SrCa5P3At3 in #8, pressure: 4.5 GPa
functional: DFT-PBEsol
remark: without LO-TO splitting
top optical phonon: 299 cm⁻¹

RuPdSi in #216
functional: DFT-PBEsol
elastic Debye temperature: 377.6 K

CsVOBrCl3 in #1, +1% equibiaxial strain in (100)
functional: r2SCAN+D3(BJ)
remark: doubtful
mean electronic relative permittivity: 3.228
long-wavelength refractive index (mean over directions): 1.797

LiScO2 (lithium scandate) in #122
functional: MACE-MPA-0 (machine-learned potential)
remark: without LO-TO splitting
top optical phonon: 587 cm⁻¹